Calculated properties

O4 Pb1 Sn3, 2D sheet, uniaxial strain ε_xx = +1.2%, x ∥ shortest lattice vector
functional: PBEsol
remark: doubtful
electron affinity: 2.17 eV

Mo1 S5 Se1 W2, 2D sheet, +1% uniaxial strain along the shortest lattice vector, other dimensions fixed
functional: PBE
remark: doubtful
electron affinity: 4.12 eV

MoSSe, sheet, -1% biaxial strain in its plane
functional: PBE
remark: doubtful
electron affinity: 4.31 eV

tin(II) selenide (SnSe), 2D sheet
functional: HSE03
electron affinity: 3.28 eV

Bi2 Sn1 Te4, 2D sheet, at the lattice parameters of GeBi2Te4
functional: HSE06@PBE
electron affinity: 3.80 eV

Ga1 S1 Se1 Tl1, 2D sheet
functional: HSE06
remark: doubtful
electron affinity: 5.29 eV

In1 Sb1 Se1 Te2, 2D sheet, at the lattice parameters of BiSbSeTe2
functional: TPSS
electron affinity: 4.96 eV

AgI, sheet
functional: PBE
electron affinity: 3.58 eV

Br4 Hg1 Pb1, 2D sheet
functional: rSCAN
electron affinity: 4.65 eV

antimony(III) sulfide (Sb2S3), 2D sheet
functional: LDA
electron affinity: 4.42 eV

boron monoarsenide (BAs), 2D sheet
functional: PBEsol+D3(BJ)
electron affinity: 4.22 eV

CuBr, sheet, on the lattice of CuI
functional: LDA
electron affinity: 3.94 eV

Bi3 S6 Sb1, 2D sheet
functional: PBE0@PBE
remark: doubtful
electron affinity: 4.77 eV

lead monoxide (PbO), 2D sheet
functional: r²SCAN
electron affinity: 1.71 eV

Sc2SSeTe, sheet
functional: PBE
remark: doubtful
electron affinity: 4.50 eV

Cd1 S1 Se1 Sn1, 2D sheet, -1.6% in-plane biaxial strain
functional: LDA
remark: doubtful
electron affinity: 4.14 eV

In3 Sb1 Se6, 2D sheet
functional: LDA
remark: doubtful
electron affinity: 5.72 eV

indium(II) telluride (InTe), 2D sheet, +1% in-plane biaxial strain
functional: PBE
electron affinity: 4.19 eV

ordered W0.5Mo0.5S2, 2D sheet, +1.5% in-plane biaxial strain
functional: TPSS
electron affinity: 4.39 eV

GaTe, sheet
functional: WC
electron affinity: 3.82 eV

lead dichloride (PbCl2), 2D sheet, +1% uniaxial strain along the shortest lattice vector, other dimensions fixed
functional: PBE
electron affinity: 4.46 eV

Pt1 S1 Se1, 2D sheet, -1% in-plane biaxial strain
functional: PBEsol
remark: doubtful
electron affinity: 4.80 eV

indium(II) sulfide (InS), 2D sheet, uniaxial strain of +1.6% in the sheet plane, transverse to the shortest primitive vector, no Poisson relaxation
functional: r2SCAN+D4
electron affinity: 4.58 eV

titanium(IV) sulfide (TiS2), 2D sheet
functional: PBEsol
electron affinity: 6.10 eV

Hf1 S1 Se1, 2D sheet
functional: LDA
remark: doubtful
electron affinity: 5.24 eV

W3MoS7Te, sheet, -1.2% biaxial strain in its plane
functional: PBE
remark: doubtful
electron affinity: 3.49 eV

Ge1 Pt3 Se4, 2D sheet
functional: PBE
remark: doubtful
electron affinity: 5.25 eV

HfTiAs2Br2, sheet, +1% biaxial strain in its plane
functional: HSE06
remark: doubtful
electron affinity: 3.55 eV

molybdenum(IV) sulfide (MoS2), 2D sheet, +1% in-plane biaxial strain
functional: HSE06
electron affinity: 4.19 eV

Se1 Te1 W1, 2D sheet
functional: HSE06
remark: doubtful
electron affinity: 3.12 eV

GaS, sheet, -3% biaxial strain in its plane
functional: HSE06@PBE
electron affinity: 3.40 eV

TiZrS2Se2, sheet
functional: r²SCAN
electron affinity: 5.65 eV